First-principles data

CdAlAsSe [R3m] / HSE06 hybrid DFT / computed energy band gap 0.00 eV
ReGa3 [#136] / HSE06 hybrid DFT / computed energy band gap 0.00 eV
cristobalite-type boron arsenate [#82] / DD-RSH-CAM with spin-orbit coupling / computed energy band gap 9.47 eV
Sr2ZnAsN [#11] / r2SCAN+rVV10 / computed energy band gap 1.05 eV
Li2HfO3 [C2/c] / HSE06 hybrid DFT / computed energy band gap 5.99 eV
Cu2SiSe3 [#9] / r2SCANh / computed energy band gap 1.38 eV
Ag4In3Al(SeO4)8 [#12] / r2SCANh / computed energy band gap 2.72 eV
Ba3NiO4 [#167] / HSE06 hybrid DFT / computed energy band gap 3.64 eV
CsNbN2 [#227] / HSE06 hybrid DFT / computed energy band gap 2.57 eV
NaGdMgWO6 [P21] / r2SCAN meta-GGA / computed energy band gap 3.88 eV
Ba2ZnSe3 [#62] / r2SCAN+rVV10 / computed energy band gap 2.12 eV
BeCdGe2P4 [#121] / HSE06 hybrid DFT / computed energy band gap 0.96 eV